Task: estimate the r2SCAN result for Pd₇HfGe₂ (I4/mmm, no. 139).
Answer: plasma frequency ωp 4.19 eV, RMS Fermi velocity 7.15 ×10⁵ m/s, figure of merit ρ0λ 20.8 ×10⁻¹⁶ Ω m², minimum plasma frequency 3.48 eV, largest intraband plasma frequency 4.50 eV and ρλ product along the best axis 17.8 ×10⁻¹⁶ Ω m²

Task: estimate the r2SCAN result for Rh2TaGa (I4/mmm).
Answer: plasma frequency ωp 3.00 eV, RMS Fermi velocity 4.16 ×10⁵ m/s, figure of merit ρ0λ 28.2 ×10⁻¹⁶ Ω m², minimum plasma frequency 1.87 eV, largest intraband plasma frequency 4.47 eV and ρλ product along the best axis 14.8 ×10⁻¹⁶ Ω m²

Q: What does r2SCAN give for Al₅Ga₄ (Cmmm, no. 65)?
A: The plasma frequency ωp is 9.73 eV, the RMS Fermi velocity is 13.1 ×10⁵ m/s, the figure of merit ρ0λ is 7.28 ×10⁻¹⁶ Ω m², the minimum plasma frequency is 8.68 eV, the largest intraband plasma frequency is 10.49 eV and the ρλ product along the best axis is 6.56 ×10⁻¹⁶ Ω m².

Task: estimate the r2SCAN result for In₂Mg₃Sc₃ (Amm2, no. 38).
Answer: plasma frequency ωp 2.14 eV, RMS Fermi velocity 3.09 ×10⁵ m/s, figure of merit ρ0λ 36.2 ×10⁻¹⁶ Ω m², minimum plasma frequency 1.31 eV, largest intraband plasma frequency 2.68 eV and ρλ product along the best axis 27.0 ×10⁻¹⁶ Ω m²

Task: estimate the r²SCAN+rVV10 result for Ta4WSe10 (Cm).
Answer: plasma frequency ωp 1.22 eV, RMS Fermi velocity 2.66 ×10⁵ m/s, figure of merit ρ0λ 97.8 ×10⁻¹⁶ Ω m², minimum plasma frequency 1.08 eV, largest intraband plasma frequency 1.38 eV and ρλ product along the best axis 84.8 ×10⁻¹⁶ Ω m²

Task: estimate the r2SCAN result for Pt₄FeY₂Ge₃ (P-4m2, no. 115).
Answer: plasma frequency ωp 3.46 eV, RMS Fermi velocity 4.69 ×10⁵ m/s, figure of merit ρ0λ 20.0 ×10⁻¹⁶ Ω m², minimum plasma frequency 0.86 eV, largest intraband plasma frequency 4.20 eV and ρλ product along the best axis 13.6 ×10⁻¹⁶ Ω m²

Q: What does r2SCAN give for Au₂BaAs₂ (C2/m, no. 12)?
A: The plasma frequency ωp is 2.00 eV, the RMS Fermi velocity is 4.69 ×10⁵ m/s, the figure of merit ρ0λ is 64.9 ×10⁻¹⁶ Ω m², the minimum plasma frequency is 1.46 eV, the largest intraband plasma frequency is 2.71 eV and the ρλ product along the best axis is 39.1 ×10⁻¹⁶ Ω m².

Q: What does r2SCAN give for Cu₃Pd₁₂Co (P4/mmm, no. 123)?
A: The plasma frequency ωp is 5.55 eV, the RMS Fermi velocity is 4.06 ×10⁵ m/s, the figure of merit ρ0λ is 8.22 ×10⁻¹⁶ Ω m², the minimum plasma frequency is 5.11 eV, the largest intraband plasma frequency is 5.77 eV and the ρλ product along the best axis is 7.65 ×10⁻¹⁶ Ω m².